DFT results

- LaCl3 surface with (10-10) orientation, top La atom (originally bonded to 8 Cl) carrying 2 NH3, 1.96 nm² supercell: r2SCAN+rVV10 (remark: a state may be metastable) Bader charge of the La atom 2.18 e, total net charge on the ligands (Bader) 0.15 e, Δz(La), outward positive 0.42 Å, d_min(La–surface) 2.94 Å, remaining surface coordination of the La atom, ligands excluded 8
- pristine (0001) facet of h-La2O3, top La atom (originally bonded to 6 O) carrying 3 hfac (the surface has 3 H on its O atoms), 1.20 nm² supercell: r2SCAN+rVV10 (remark: a state may be metastable; crowded by its periodic images) Bader charge of the La atom 2.17 e, total net charge on the ligands (Bader) -2.68 e, Δz(La), outward positive 0.41 Å, d_min(La–surface) 2.31 Å, remaining surface coordination of the La atom, ligands excluded 4